First-principles data

B₆Sb [Pm3̄m, #221] by DFT (PBE) → formation energy from the elements 0.4 eV per atom
LiAlGe [F-43m] by r2SCAN meta-GGA → density 3.33 g/cm3
In₂CrAsTe₃ [R3m, #160] by r2SCAN+rVV10 (remark: the magnetic order is undecided) → net magnetization 0.0 μB per atom
MoCr₂Si₆ [C222, #21] by r2SCAN meta-GGA → bulk elastic modulus 215 GPa
Li₂SnSe₃ [Cc, #9] by DD-r2SCANH with spin-orbit coupling → bandgap difference (lowest direct − fundamental, DD-r2SCANH) 0.00 eV
SrB₂O₃F₂ [P2₁/c, #14] by G0W0 with the Bethe-Salpeter equation (from r2SCAN) → lowest direct excitonic transition energy from G₀W₀ and the Bethe–Salpeter equation 10.43 eV, calculated Eb of the optical-gap exciton 0.99 eV
K₂MnIO₆ [I4/mmm, #139] by HSE06 hybrid DFT → calculated energy gap 1.2 eV
Th₂Au₂InAl [P4̄m2, #115] by r2SCAN meta-GGA → formation energy from the elements -0.7 eV per atom
ScNiP [P-62m] by r2SCAN meta-GGA → volume 14 Å³/atom
Ni₁₁Zn [C2/m, #12], transition: Curie by PBE force theorem → θCW (magnetic force theorem) 325 K, magnon bandwidth from the magnetic force theorem 425 meV, magnon stiffness calculated with the force theorem 710 meV Å²
Li₆OS₂ [Fm3̄m, #225] by DFT (PBE) → bulk elastic modulus 36 GPa
Mg₂Mn₃Si₅P₁₀ [P1, #1] by r2SCAN meta-GGA (remark: the magnetic order is undecided) → net magnetization 0.2 μB per atom